First-principles data

When rhombohedral YScS2 [R3m, #160] is calculated with DFT (r2SCAN), the ħω_p is 1.82 eV, the root mean square (RMS) electron velocity on the Fermi surface is 3.45 ×10⁵ m/s, the ρ0 × λ is 53.7 ×10⁻¹⁶ Ω m², the lowest free-carrier plasma energy is 1.43 eV, the largest principal plasma frequency is 1.99 eV and the product of bulk resistivity and mean free path (ρ0λ) along the optimal axis is 45.8 ×10⁻¹⁶ Ω m².
When rhombohedral Rb2CeZn3F12 [R-3m, #166] is calculated with hybrid DFT (HSE06), the calculated minimum direct band gap is 2.44 eV, the bandgap calculated with spin–orbit coupling (SOC) is 2.31 eV and the calculated Eg^dir (with SOC) is 2.31 eV.
When monoclinic Ba7MnFe6F34 [C2/m, #12] is calculated with hybrid DFT (HSE06), the max abs(m) in Mn atomic spheres is 4.17 μ_B, the max abs(m) in Fe atomic spheres is 4.10 μ_B and the max abs(m) in F atomic spheres is 0.10 μ_B.
When 119Sn Mössbauer spectroscopy of monoclinic SrCa2Sn3Te6 [C2/m, #12] is calculated with r²SCAN+rVV10, the average Mössbauer isomer shift (IS) referenced to CaSnO3 or SnO2 is 3.81 mm/s.